Calculated properties

When BaZrO3 in I4/mcm (+3% biaxial strain in the (001) plane) is calculated with r2SCAN-L, the energy relative to the unstrained cell is 23.57 meV/atom and the mean in-plane stress, positive in tension is 8.692 GPa. When GaAlN2 in Pmmn (+1.5% shear strain between [010] and [001]) is calculated with r2SCAN, the energy relative to the unstrained cell is 1.725 meV/atom and the shear stress is 4.167 GPa. When In2Ga3As2Sb3 in R3m (+1% biaxial strain in the (10-10) plane) is calculated with r2SCAN, the energy relative to the unstrained cell is 1.725 meV/atom and the mean in-plane stress, positive in tension is 1.013 GPa. When HfSn2S5Se in Cm (-3% uniaxial strain along [001]) is calculated with r2SCAN+D3(BJ), the energy relative to the unstrained cell is 2.269 meV/atom and the uniaxial stress, positive in tension is -1.111 GPa.